| Formula | Symmetry | Functional | Remark | Formation energy [eV per atom] |
|---|---|---|---|---|
| ReVSi4 | C2/m | r2SCAN meta-GGA | doubtful: it includes the strain energy of another functional's geometry | -0.41 |